Calculations on a Zn atom (bonded to 5 O and 1 H; to 5 O without the defect; 1.84 Å from the defect) at an O vacancy holding two H (charge 0; as two H on metals; the missing O was bonded to 1 In and 2 Ga; nearest metals Ga at 2.0 Å, Ga at 2.0 Å, In at 2.4 Å, Zn at 2.9 Å and Zn at 3.0 Å) in amorphous InGaZnO4 with DFT-r2SCAN (remark: not checked against measurements; a learned potential made the glass; with the core hole its sign may differ) yield an initial-state Zn 1s core-level binding energy shift relative to the Zn average in the defect-free film of -0.07 eV and an initial-state ΔBE(Zn 1s) vs. the same atom without the defect of 0.09 eV.